1. substitutional S on Si sites at the (131) twin boundary of C54-TiSi$_2$, A = 0.73 nm² per solute, unit cell set with c > b > a: r²SCAN (remark: not checked against measurements) E$_{seg}$,min (from a substitutional site in bulk TiSi$_2$, negative if bound) -0.26 eV